Computed values

An In atom (bonded to 6 O; to 5 O without the defect; 3.12 Å from the defect) at interstitial H (charge -1; as a hydroxyl; nearest metals Ga at 2.3 Å, Zn at 2.5 Å, In at 2.6 Å, Ga at 3.1 Å and In at 3.1 Å) in a-InGaZnO (In:Ga:Zn = 2:3:1) was studied in HSE06 on r²SCAN geometries (remark: such values missed their lab check, which had only other elements; a learned potential made the glass; metals trap two of the electrons, and in HSE06 such forms are almost never as stable as charge +1; includes a lasting rearrangement of the glass; the sign means little, as η is near 1), where its quadrupole coupling C_Q of ¹¹⁵In equals 195 MHz.
An In atom (bonded to 5 O at 2.05 to 2.58 Å) in non-crystalline In-Zn oxide of metal composition In:Zn = 1:1 (melt-quench model no. 7, without defects) was studied in r²SCAN (remark: such values missed their lab check, which had only other elements; a learned potential made the glass), where its quadrupole coupling C_Q of ¹¹⁵In equals -156 MHz and its field-gradient asymmetry η equals 0.85.
Within LAK on r²SCAN geometries, an In atom (neighbours O at 2.02, 2.07, 2.22 and 2.22 Å; H at 1.74 Å; nearest metal Ga at 3.00 Å; 1.74 Å from the defect) at an O vacancy holding one H (charge -1; as H on metal; the missing O was bonded to 3 In; nearest metals In at 1.7 Å, In at 1.8 Å, In at 2.2 Å, Zn at 3.1 Å and In at 3.2 Å) in InGaZnO4 in the amorphous state (remark: such values missed their lab check, which had only other elements; a learned potential made the glass; it may ionize in a larger cell; metals trap two of the electrons, and in HSE06 such forms are almost never as stable as charge +1) is found to have a quadrupole coupling C_Q of ¹¹⁵In of -291 MHz and a field-gradient asymmetry η of 0.72.
Within HSE06 on r²SCAN geometries, an In atom (bonded to 6 O; to 5 O without the defect; 3.05 Å from the defect) at an O vacancy with one H 3.4 Å away (charge -1; as H on metal; the missing O was bonded to 3 In and 1 Zn; the metals nearest to the vacant site are In at 1.7 Å, Zn at 2.0 Å, Zn at 2.2 Å, Zn at 2.7 Å and Zn at 3.0 Å) in non-crystalline In-Zn oxide of metal composition In:Zn = 1:3 (remark: such values missed their lab check, which had only other elements; a learned potential made the glass; it may ionize in a larger cell; metals trap two of the electrons, and in HSE06 such forms are almost never as stable as charge +1) is found to have a quadrupole coupling C_Q of ¹¹⁵In of 283 MHz.
Within r²SCAN, an In atom (with a share of the trapped electrons; neighbours O at 2.15, 2.20, 2.26, 2.37 and 2.51 Å; nearest metal Ga at 2.81 Å; 1.71 Å from the defect) at an O vacancy with one H 2.6 Å away (charge -1; as H on metal; the missing O was bonded to 3 In and 1 Zn; the metals nearest to the vacant site are Ga at 1.7 Å, In at 1.7 Å, In at 2.5 Å, In at 2.9 Å and Zn at 3.2 Å) in a-InGaZnO (In:Ga:Zn = 4:1:1) (remark: such values missed their lab check, which had only other elements; a learned potential made the glass; metals trap two of the electrons, and in HSE06 such forms are almost never as stable as charge +1) is found to have a quadrupole coupling C_Q of ¹¹⁵In of -190 MHz and a field-gradient asymmetry η of 0.32.
An In atom (bonded to 6 O; to 5 O without the defect; 2.54 Å from the defect) at interstitial H (charge -1; as a hydroxyl; nearest metals Zn at 2.1 Å, Zn at 2.3 Å, Zn at 2.4 Å, In at 2.5 Å and In at 2.7 Å) in a-InGaZnO (In:Ga:Zn = 2:1:3) was studied in HSE06 on r²SCAN geometries (remark: such values missed their lab check, which had only other elements; a learned potential made the glass; the structure isn't a minimum in HSE06; metals trap two of the electrons, and in HSE06 such forms are almost never as stable as charge +1; includes a lasting rearrangement of the glass), where its quadrupole coupling C_Q of ¹¹⁵In equals 243 MHz.
An In atom (bonded to 4 O; to 5 O without the defect; 2.70 Å from the defect) at an O vacancy (charge 0; the missing O was bonded to 2 In and 2 Zn; nearest metals In at 1.8 Å, Zn at 1.8 Å, Zn at 2.5 Å, In at 2.7 Å and Zn at 3.1 Å) in non-crystalline In-Zn oxide of metal composition In:Zn = 1:2 was studied in LAK on r²SCAN geometries (remark: such values missed their lab check, which had only other elements; a learned potential made the glass), where its quadrupole coupling C_Q of ¹¹⁵In equals -101 MHz.
Within HSE06 on r²SCAN geometries, an In atom (bonded to 6 O; 3.73 Å from the defect) at an O vacancy holding one H (charge -1; as H on metal; the missing O was bonded to 3 In and 1 Zn; nearest metals In at 1.9 Å, In at 2.1 Å, In at 2.6 Å, Zn at 2.7 Å and In at 2.9 Å) in non-crystalline In-Zn oxide of metal composition In:Zn = 2:1 (remark: such values missed their lab check, which had only other elements; a learned potential made the glass; it may ionize in a larger cell; metals trap two of the electrons, and in HSE06 such forms are almost never as stable as charge +1) is found to have a quadrupole coupling C_Q of ¹¹⁵In of -242 MHz.